When a substitutional Ge impurity at the Bi site in orthorhombic Cs₄Au₂AsBi (space group Amm2, orthorhombic) (1-in-4 replacement) is calculated with SOGGA, the computed HOMO-LUMO gap is 0.156 eV. We ran B3LYP on neutral Li at an interstitial site in tetragonal AgCuAsO₄ (space group I4̄, tetragonal) (28-atom supercell) and found that its computed HOMO-LUMO gap is 0.000 eV, its net spin magnetization integrated over the cell is 3 μB and its largest single-site spin moment (m_max) is 0.553 μB. We ran vdW-DF3-opt2 on a neutral Si monovacancy (site 4 of 5) in orthorhombic ordered Si₀.₅Sn₀.₅ (space group Imm2, orthorhombic) (30-atom supercell) and found that its computed HOMO-LUMO gap is 0.000 eV. When a neutral As monovacancy (site 1 of 3) in rhombohedral GaAl₅PAs₅ (space group R3, rhombohedral) (24-atom supercell) is calculated with DD-RSH-CAM, the computed HOMO-LUMO gap is 0.000 eV and the largest single-site spin moment (m_max) is 0.085 μB. When a substitutional Si impurity at the In site (site 4 of 4) in orthorhombic ordered InSe₀.₇₅S₀.₂₅ (space group Pmm2, orthorhombic) (1-in-16 replacement) is calculated with HSE06+D3(BJ), the computed HOMO-LUMO gap is 0.000 eV. When As substituting for Se (site 2 of 5) in Cd7ZnSe5Te3 (space group Pm) (1 in 10) is calculated with HSE06, the computed HOMO-LUMO gap is 0.000 eV. When a substitutional N impurity at the P site (next to 2 Ga and 2 In) in orthorhombic ordered In₀.₅Ga₀.₅P₀.₅As₀.₅ (space group Pmm2, orthorhombic) (1-in-8 replacement) is calculated with rMS-RPBEl, the computed HOMO-LUMO gap is 0.018 eV. When trigonal ordered Sn₀.₈Ge₀.₂Se₂ (space group P3̄m1, trigonal) is calculated with rev-vdW-DF2, the computed HOMO-LUMO gap is 0.110 eV. When a neutral Ta-on-Nb antisite (site 2 of 3) in monoclinic ordered Ta₀.₂₅Nb₀.₇₅P (space group Cm, monoclinic) (24-atom supercell) is calculated with HSEsol, the computed HOMO-LUMO gap is 0.021 eV. When a neutral In monovacancy (next to 4 S) in tetragonal AgIn₅S₄Se₄ (space group P4̄2m, tetragonal) (28-atom supercell) is calculated with HSE06, the computed HOMO-LUMO gap is 0.000 eV. When ε-FeSi (space group P2₁3, cubic) is calculated with PBEsol+SOC, the computed HOMO-LUMO gap is 0.117 eV. We ran N12 on orthorhombic Ga₇AsSb₆ (space group Imm2, orthorhombic) and found that its computed HOMO-LUMO gap is 0.000 eV. When As substituting for S (site 4 of 5) in W3MoS5Te3 (space group Pm) (1 in 10) is calculated with TASK, the computed HOMO-LUMO gap is 0.000 eV. When Re substituting for Sn in SnSb2Te4 (space group R-3m) (1 in 4) is calculated with HSE06, the computed HOMO-LUMO gap is 0.186 eV, the net spin magnetization integrated over the cell is 1 μB and the largest single-site spin moment (m_max) is 0.846 μB. We ran HSE06 on a neutral Pb-on-Mg antisite in orthorhombic Cs-Mg-Pb compound Cs₂MgPb (space group Cmcm, orthorhombic) (32-atom supercell) (remark: doubtful) and found that its computed HOMO-LUMO gap is 0.176 eV. When a neutral Sc monovacancy (13-fold site) in orthorhombic scandium zinc nitride (Sc₃ZnN) (space group Imma, orthorhombic) (30-atom supercell) is calculated with LDA, the computed HOMO-LUMO gap is 0.000 eV. When tetragonal ordered In₀.₇₅Ga₀.₂₅As (space group P4̄m2, tetragonal) is calculated with r²SCAN+D3(BJ), the computed HOMO-LUMO gap is 0.163 eV. We ran DD-PBE0 on a substitutional As impurity at the Te site (next to 4 Cd) in monoclinic PbCd₃Se₂Te₂ (space group Cm, monoclinic) (1-in-8 replacement) and found that its computed HOMO-LUMO gap is 0.000 eV. When a substitutional Pb impurity at the Ag site in tetragonal magnesium silver tin selenide (MgAg₂SnSe₄) (space group I4̄2m, tetragonal) (1-in-10 replacement) is calculated with rVV10, the computed HOMO-LUMO gap is 0.000 eV. When V3O7 (space group Pmmn) is calculated with HSE06+D3(BJ), the computed HOMO-LUMO gap is 1.886 eV and the largest single-site spin moment (m_max) is 0.752 μB. We ran r2SCAN on Mo substituting for P (site 2 of 2) in CaP2N4 (space group Cc) (1 in 8) and found that its computed HOMO-LUMO gap is 0.551 eV. When trigonal Ga₆P₅Sb (space group P3m1, trigonal) is calculated with r2SCAN, the computed HOMO-LUMO gap is 0.000 eV. We ran TM on triclinic Mg₄B₁₅Ge (space group P1, triclinic) (distant dopant pair) and found that its computed HOMO-LUMO gap is 0.000 eV. We ran PBEsol0 on tetragonal Ag₆GeSO₈ (space group I4₁/amd, tetragonal) and found that its computed HOMO-LUMO gap is 1.494 eV. We ran PBEsol on a neutral Pt monovacancy (next to 6 Se) in trigonal ordered HfPtS₁.₅Se₂.₅ (space group P3m1, trigonal) (48-atom supercell) and found that its computed HOMO-LUMO gap is 0.045 eV. When a substitutional Sn impurity at the Cr site in C40 CrSi₂ (1-in-9 replacement) is calculated with HSE06, the computed HOMO-LUMO gap is 0.000 eV. We ran r²SCANh on a substitutional Cu impurity at the Co site in cubic Mn-Co-Al compound Mn₂CoAl (space group F4̄3m, cubic) (25% Cu doping) and found that its computed HOMO-LUMO gap is 0.000 eV, its net spin magnetization integrated over the cell is 34 μB and its largest single-site spin moment (m_max) is 3.911 μB. We ran DD-r²SCANH on a neutral Al-on-Pb antisite (site 2 of 2) in rhombohedral sodium aluminum lead oxide (NaAlPb₂O₆) (space group R3, rhombohedral) (40-atom supercell) and found that its computed HOMO-LUMO gap is 1.149 eV, its net spin magnetization integrated over the cell is 1 μB and its largest single-site spin moment (m_max) is 0.282 μB. When a neutral In-on-Sb antisite (site 5 of 8) in InGa6AlSb8 (space group P1) (32-atom cell) is calculated with r²SCAN+rVV10, the computed HOMO-LUMO gap is 0.000 eV. We ran HSE06 on a neutral Sb monovacancy (site 1 of 4) in tetragonal indium aluminum antimonide (In₆AlSb₇) (space group I4̄m2, tetragonal) (28-atom supercell) and found that its computed HOMO-LUMO gap is 0.000 eV. We ran PBEsol on a substitutional Ge impurity at the Ga site in tetragonal silver cadmium gallium selenide (AgCd₂GaSe₄) (space group I4̄2m, tetragonal) (1-in-5 replacement) (remark: doubtful: the moment doesn't fit the electron count, so bands are partly filled on this k-mesh) and found that its computed HOMO-LUMO gap is 0.000 eV. We ran WC on a neutral As interstitial in In4Ga4As3Sb5 (space group Pmm2) (32-atom cell) and found that its computed HOMO-LUMO gap is 0.000 eV.